DFT results

We ran r2SCAN ΔSCF on a hydrogen interstitial (H_i) in zinc-blende ZnSe (space group F-43m, no. 216) (charge +1, atom: Se with 1 H at 1.48 Å and 3 Zn at 2.53 Å, 1.5 Å from the defect) (remark: such values missed their lab check, which had only other elements) and found that its core-level Se 3d binding-energy shift (relative to the perfect crystal) is 1.45 eV, its initial-state part of the Se 3d shift (relative to the perfect crystal) is 1.26 eV and its final-state (screening) part of the Se 3d shift (relative to the perfect crystal) is 0.19 eV. We ran r2SCAN ΔSCF on the selenium-rhenium pair (Se_S–Re_Mo) in 2H-MoS2 (space group P6_3/mmc, no. 194) (2H polytype, at the measured lattice, charge -1, atom: Se with 2 Mo at 2.52 to 2.56 Å, 1 Re at 2.54 Å and 7 S at 3.01 to 3.23 Å, part of the defect) (remark: such values missed their lab check, which had only other elements) and found that its core-level Se 3d binding-energy shift (relative to Se on S's site at charge 0) is -0.45 eV, its initial-state part of the Se 3d shift (relative to Se on S's site at charge 0) is -0.34 eV and its final-state (screening) part of the Se 3d shift (relative to Se on S's site at charge 0) is -0.11 eV.